DFT results

- MgMn5FeO12 in P1: r²SCAN+U+rVV10 energy of formation -1.89 eV per atom
- HfNi2Al5 in I4/mmm: r2SCAN states at the Fermi level per eV per atom of its element (Hf 5d) 0.54, states at the Fermi level per eV per atom of its element (Ni 3d) 0.37, states at the Fermi level per eV per atom of its element (Al 3p) 0.14
- Ti2V2O7 in P1: r²SCAN+U bulk modulus 123 GPa
- NiBi2 in C2/m: r2SCAN interband ε2 (3 eV) 18, interband ε2 (5 eV) 7.7
- La2Pd3GeSi4 in P-4m2: r2SCAN quadrupole coupling size (Ge) 54.8 MHz, highest NQR line (Ge) 9.14 MHz
- CuAu4ZnAl2 in R-3m: r2SCAN nearest neighbours (Au–Al) 2.67 Å, nearest neighbours (Au–Zn) 2.71 Å, nearest neighbours (Cu–Au) 2.72 Å
- CoPt in Cmcm: r2SCAN shear modulus 84.5 GPa, Young's modulus 226 GPa, Poisson ratio 0.34, density 15.8 g/cm³, hydrostatic bulk modulus 233 GPa, universal anisotropy index 0.92 [observed: CoPt (phase not stated): Young's modulus = 196.13 GPa (tempered after quenching, partly ordered); CoPt (phase not stated): density = 15.7 g/cm³ (X-ray density)]
- NiMn(SeO4)2 in P-3m1: r²SCAN+U hole mass (in the ab plane) 1.8 m_e, hole mass (along c) 3.8 m_e